| compound | space group | method | mass-specific isochoric heat capacity at 298 K [J/(g K)] |
|---|---|---|---|
| calcium iodide CaI2 | P-3m1, no. 164 | r2SCAN+rVV10 | 0.248 |
| ordered Mg0.5Cd0.5Te | Cm, no. 8 | r2SCAN+rVV10 | 0.244 |